Calculated properties

According to r2SCAN+rVV10, bis(ethylbenzene)molybdenum adsorbed on clean Cu(111) surface (1.48 nm² cell) (remark: crowded by its periodic images; the adsorbed molecule is an ion) has a shortest adsorbate–surface H–Cu distance (H of the adsorbate, Cu of the surface) of 2.38 Å and a net molecular charge in the adsorbed state (Bader partitioning) of 0.41 e.